Calculated properties

compound; system; functional; remark; lg(r_net / s⁻¹) per site, competing pathways excluded, T = 150 °C; lg(r_net / s⁻¹) per site, competing pathways excluded, T = 250 °C; lg(r_net / s⁻¹) per site, competing pathways excluded, T = 350 °C
HfO₂ (amorphous, 6.7 surface F per nm²); "reaction HfCl4 → HfCl3* + Cl* at a full inhibitor layer of aniline (bound by aniline → aniline*; 3.3 per nm²), 1.19 nm² supercell, gas pressure 10 Pa"; transition-state theory on rev-vdW-DF2//r²SCAN+rVV10; "not checked against measurements; a surface atom is drawn up, over an unknown barrier; from a constrained structure, not a true saddle; one patch of a glass that a learned potential made; the product can fall back, so it assumes a further step that takes 1 s; the slab has a lower form; the true top may be higher; with estimated vibrations"; -10.0; -10.8; -11.2